[PBEsol] In3Se3S [R-3m]: mean density of states in a window of roughly ±0.4 eV centred on EF = 0.321 states/eV per atom, modulus of rigidity (Hill average) = 9.56 GPa, Hill-averaged Young's modulus = 27.08 GPa, second-order elastic constant C11 = 68.66 GPa, second-order elastic constant C12 = 44.04 GPa, second-order elastic constant C13 = 44.36 GPa
[HSE06] Sc4CoRh5Sn4 [Pm] (remark: doubtful: the average over energy may be far from the value at the Fermi level itself, and can even change the other way): mean density of states in a window of roughly ±0.4 eV centred on EF = 0.314 states/eV per atom
[r²SCAN] SrTa2O6 [P4/mmm], under biaxial strain of -1% in the (001) plane (remark: doubtful): electron effective mass = 0.43 m_e
[r²SCAN] Sc2GaSb [Cmcm], -2.4% uniaxial strain along [001]: mean density of states in a window of roughly ±0.2 eV centred on EF = 0.444 states/eV per atom, strain-induced change in total energy = 4.199 meV/atom, σ (uniaxial, tension positive) = -2.250 GPa
[LDA] U2Ir2Ga [P4/mbm] (remark: doubtful): ΔEf = -0.35 eV per atom
[PET-OMAD-S (machine-learned potential)] Zn2SnSiBi4 [I-4]: incompressibility = 43 GPa
[LDA (VWN)] ZrZnPbAl [Pmmm] (remark: doubtful): average band velocity magnitude at EF = 5.743 10⁵ m/s
[optB88-vdW] NbW3Se5Te3 [P3m1], uniaxial strain ε = +1.5% along [0001]: mean density of states in a window of roughly ±0.4 eV centred on EF = 0.268 states/eV per atom
[rVV10] ZrPtS4 [P2/c] (remark: doubtful: it relaxed to a cell whose proportions differ from the given one's by over 8%): atomic volume = 21.4 A^3/atom
[TM] C11b Cr2Al [I4/mmm], +0.5% uniaxial strain along [001]: atomic volume = 12.2 A^3/atom
[LDA] TaCo [Pm-3m] (remark: not the ground state): net magnetic moment μ = 0.00 μB/atom
[PBEsol] Pb2HgSnS4 [Pmm2]: spectral reflectance at 589 nm = 48.43 %, k (589 nm) = 2.278, index of refraction n for 193 nm light = 1.098, k (193 nm) = 1.701
[TASK] IrAsTe [Pca21], uniaxial strain ε = -0.75% along [010]: hole effective mass (harmonic mean over directions) = 0.320 m_e, median of the energy distribution of optical transitions = 4.231 eV
[HSE06] LaSc3O6 [R-3]: computed lowest direct bandgap = 5.760 eV, median of the energy distribution of optical transitions = 10.02 eV
[HSE06] Sb2Te3 [R-3c], uniaxial strain ε = -1% along [1-100]: computed lowest direct bandgap = 1.115 eV, strain-induced change in total energy = -32.43 meV/atom, σ (uniaxial, tension positive) = 0.506 GPa
[PBEsol] Co4FePtNi12 [P-1], uniaxial strain ε = +2% along [100]: computed energy gap = 0.00 eV